{"formula": "clean Cu(111)", "case": "Cl atom (in Cl3Mo; bonded to Mo, and to 2 Cu of the surface) of the adsorbed product of the step MoCl4* → MoCl3* + Cl* (earlier: MoCl5 dissociates at its bond to Cl), coverage 1.14 per nm²", "xc": "r²SCAN+rVV10", "remark": "the product may have lower forms", "r(Cl-Mo) [Å]": 2.42, "shortest Cl–Cu_surf bond distance [Å]": 2.56, "maximum bond length r_max(Cl–Cu_surf) [Å]": 2.60, "vertical offset Δz from the highest non-H atom of the pre-adsorption surface [Å]": 2.3}